Compound  Symmetry  Case  Method  Result  expt.
MgPd4Au4  I4/mmm  (301) surface  r²SCAN  workfunction 4.94 eV  -
orthorhombic MgSiN2 (100) surface  -  -  r2SCAN+rVV10  surface formation energy 2.28 J m⁻²  -
β-PbO  Pbcm  -  G0W0 with spin-orbit coupling  calculated E_gap 3.08 eV  band gap 2.8 eV (massicot (β), approximate value)
Ba2O(OH)2  C2/m  -  HSE  calculated E_g (direct) 4.64 eV  -
Pd2Ag5Au2  P-1  (110) surface  r²SCAN  workfunction 4.70 eV  -
NaTl2InF6  Fm-3m  -  r²SCAN  cell volume per atom 16.2 Å³/atom  -
CaZn10Al2  Fmmm  -  derived from VASP (r2SCAN) and from the RPA on formation and cohesion (on r2SCAN's orbitals)  unsigned error in the DFT E_form relative to RPA 0.04 eV/atom  -
GdCoC  P42/mmc  -  r²SCAN  K_0 130 GPa  -